TM predicts that a 2D slab of TaNbAgS$_{4}$ (remark: doubtful) has a work function φ of 5.77 eV.
DFT-PBEsol predicts that the (010) surface of Pd5Se [C2/m] (10.8 Å film) has a work function φ of 5.10 eV.
HSE12 gives ZrPd$_{5}$Ag$_{2}$ (100) [I4/mmm] (slab thickness = 6.0 Å) a work function φ of 4.46 eV.
hybrid DFT (HSE06) predicts that a slab cut parallel to the (110) plane of Ta$_{3}$W (≈9-Å-thick layer) has a work function φ of 4.90 eV.